Calculated properties

rock-salt LuTe (Fm-3m); r2SCAN+rVV10; CIELAB lightness: 70; a*: -2; b* value: 39; colour coordinate C* (CIELAB): 39
MgRh$_{2}$ (P6$_{3}$/mmc); DFT-r2SCAN; CIELAB lightness: 81; a*: 3; b* value: -2; colour coordinate C* (CIELAB): 4